{"compound": "ordered CuGaTe1.5S0.5", "space_group": "C2, #5", "method": "r2SCAN with spin-orbit coupling", "conduction-band-edge spin splitting calculated with r²SCAN [meV]": 17, "Rashba coupling strength αR at the bottom of the conduction band in r2SCAN [eV Å]": 0.81, "r²SCAN single-axis weight of the spin polarisation at the bottom of the conduction band [%]": 71, "overall single-axis fraction of the CBM spin texture (r2SCAN) [%]": 71, "valley splitting at the valence band maximum (r2SCAN) [meV]": 0.000}
{"compound": "cubic sodium tetraselenoantimonate", "method": "r2SCAN with spin-orbit coupling", "conduction-band-edge spin splitting calculated with r²SCAN [meV]": 0.000, "r2SCAN spin splitting at the valence band maximum [meV]": 1, "r2SCAN valence-band split-off energy [eV]": 0.219, "r²SCAN linear spin-splitting constant α_CBM [eV Å]": 0.00, "valley splitting at the valence band maximum (r2SCAN) [meV]": 0.000}